DFT results

a-Si:H with 10 at.% H (H12Si108 model), reaction Si-Si + H2S → Si-SH + H-Si of one molecule with one Si-Si bond, at one 2.29 Å bond picked as typical, with the attacked Si bonded to 1 H and 3 Si, and the leaving Si to 4 Si at angles of 103°, 113° and 123° to the bond by PBE0-D3(BJ) on r2SCAN+rVV10 geometries (remark: a learned potential made the glass) -> computed gap of the cell at Γ (before the molecule comes) 2.23 eV, computed gap of the cell at Γ (with the molecule beside it, before it reacts) 2.23 eV
Nb2O5 glass, reaction Nb-O + HF → Nb-F + H-O of one molecule with one Nb-O bond, at one 1.88 Å bond picked for a low product, with the attacked Nb bonded to 5 O, and the leaving O to 2 Nb at an angle of 99° to the bond by PBE0-D3(BJ) on r2SCAN+rVV10 geometries (remark: a learned potential made the glass) -> computed gap of the cell at Γ (before the molecule comes) 4.87 eV
InGaZnO4 glass, reaction Zn-O + CH3OH → Zn-OCH3 + H-O of one molecule with one Zn-O bond, at one 1.97 Å bond picked for a low transition state, with the attacked Zn bonded to 4 O, and the leaving O to 2 Zn and 2 In at angles of 84°, 113° and 166° to the bond by PBE0-D3(BJ) on r2SCAN+rVV10 geometries (remark: a learned potential made the glass) -> computed gap of the cell at Γ (before the molecule comes) 3.34 eV, computed gap of the cell at Γ (with the molecule beside it, before it reacts) 3.33 eV, computed gap of the cell at Γ (in the product) 3.39 eV
LaAlO3 glass, reaction Al-O + H2S → Al-SH + H-O of one molecule with one Al-O bond, at one 1.73 Å bond picked for a low transition state, with the attacked Al bonded to 4 O, and the leaving O to 2 Al and 1 La at angles of 114° and 138° to the bond by PBE0-D3(BJ) on r2SCAN+rVV10 geometries (remark: a learned potential made the glass) -> computed gap of the cell at Γ (before the molecule comes) 6.00 eV, computed gap of the cell at Γ (with the molecule beside it, before it reacts) 6.04 eV
amorphous Al2SiO5, reaction Al-O + HCl → Al-Cl + H-O of one molecule with one Al-O bond, at one 1.75 Å bond picked as typical, with the attacked Al bonded to 4 O, and the leaving O to 1 Si and 2 Al at angles of 116° and 150° to the bond by r2SCAN+rVV10 (remark: a learned potential made the glass; the attacked bond doesn't fully break; a higher saddle may lie on the way) -> computed gap of the cell at Γ (at the transition state) 4.53 eV
amorphous Zr2Al2O7, reaction Al-O + HCl → Al-Cl + H-O of one molecule with one Al-O bond, at one 1.83 Å bond picked as typical, with the attacked Al bonded to 4 O, and the leaving O to 3 Al and 1 Zr at angles of 92°, 101° and 110° to the bond by r2SCAN+rVV10 (remark: a learned potential made the glass) -> computed gap of the cell at Γ (before the molecule comes) 3.92 eV
amorphous SiOCN with 11 at.% H (Si40O40N18C10H14 model), reaction Si-C + HCl → Si-Cl + H-C of one molecule with one Si-C bond, at one 1.98 Å bond picked for a low transition state, with the attacked Si bonded to 3 O and 1 C, and the leaving C to 2 H and 2 Si at angles of 101°, 102° and 140° to the bond by PBE0-D3(BJ) on r2SCAN+rVV10 geometries (remark: the glass is a bond-switching model; a higher saddle may lie on the way) -> computed gap of the cell at Γ (at the transition state) 3.28 eV
GeSe glass, reaction Ge-Ge + CH3OH → Ge-OCH3 + H-Ge of one molecule with one Ge-Ge bond, at one 2.52 Å bond picked for a low transition state and for a low product, with the attacked Ge bonded to 3 Se and 1 Ge, and the leaving Ge to 2 Se and 2 Ge at angles of 96°, 102° and 140° to the bond by r2SCAN+rVV10 (remark: a learned potential made the glass) -> computed gap of the cell at Γ (before the molecule comes) 0.94 eV, computed gap of the cell at Γ (with the molecule beside it, before it reacts) 0.88 eV, computed gap of the cell at Γ (in the product) 0.84 eV
amorphous As2Se3, reaction Se-Se + H2O → Se-OH + H-Se of one molecule with one Se-Se bond, at one 2.31 Å bond picked as typical, with the attacked Se bonded to 1 Se and 1 As, and the leaving Se to 1 Se and 1 As at an angle of 103° to the bond by r2SCAN+rVV10 (remark: a learned potential made the glass) -> computed gap of the cell at Γ (before the molecule comes) 1.32 eV, computed gap of the cell at Γ (with the molecule beside it, before it reacts) 1.29 eV, computed gap of the cell at Γ (at the transition state) 1.26 eV, computed gap of the cell at Γ (in the product) 1.40 eV
a-SiC:H with 42 at.% H (modeled as Si40C44H60), reaction Si-C + HCl → Si-Cl + H-C of one molecule with one Si-C bond, at one 1.92 Å bond picked as typical, with the attacked Si bonded to 4 C, and the leaving C to 2 H and 2 Si at angles of 103°, 109° and 120° to the bond by r2SCAN+rVV10 (remark: the glass is a bond-switching model) -> computed gap of the cell at Γ (before the molecule comes) 3.07 eV, computed gap of the cell at Γ (with the molecule beside it, before it reacts) 3.08 eV, computed gap of the cell at Γ (at the transition state) 3.01 eV, computed gap of the cell at Γ (in the product) 2.76 eV
borophosphosilicate glass with three B and two P to 14 Si (modelled as Si28B6P4O75), reaction Si-O + HCl → Si-Cl + H-O of one molecule with one Si-O bond, at one 1.61 Å bond picked as typical, with the attacked Si bonded to 4 O, and the leaving O to 2 Si at an angle of 150° to the bond by PBE0-D3(BJ) on r2SCAN+rVV10 geometries (remark: the glass is a bond-switching model) -> computed gap of the cell at Γ (before the molecule comes) 7.63 eV, computed gap of the cell at Γ (with the molecule beside it, before it reacts) 7.66 eV, computed gap of the cell at Γ (at the transition state) 7.25 eV, computed gap of the cell at Γ (in the product) 7.55 eV
Ga2O3 glass, reaction Ga-O + H2 → Ga-H + H-O of one molecule with one Ga-O bond, at one 1.87 Å bond picked as typical, with the attacked Ga bonded to 4 O, and the leaving O to 3 Ga at angles of 111° and 121° to the bond by PBE0-D3(BJ) on r2SCAN+rVV10 geometries (remark: a learned potential made the glass; reducing the cations instead may be far more favourable) -> computed gap of the cell at Γ (at the transition state) 4.07 eV, computed gap of the cell at Γ (in the product) 4.12 eV
CaMgSi2O6 glass, reaction Ca-O + H2 → Ca-H + H-O of one molecule with one Ca-O bond, at one 2.24 Å bond picked for a low transition state, with the attacked Ca bonded to 5 O, and the leaving O to 1 Si, 1 Mg and 1 Ca at angles of 99° and 107° to the bond by PBE0-D3(BJ) on r2SCAN+rVV10 geometries (remark: a learned potential made the glass) -> computed gap of the cell at Γ (before the molecule comes) 6.59 eV, computed gap of the cell at Γ (with the molecule beside it, before it reacts) 6.67 eV